First-principles data

formula	space group	method	remark	formation energy referenced to the Cm phases of GaAlS2Se and GaAlTe2Se [meV per atom]
ordered GaAlTe0.5S1.5Se	P1	LDA	doubtful: it includes the strain energy of another functional's geometry	14.45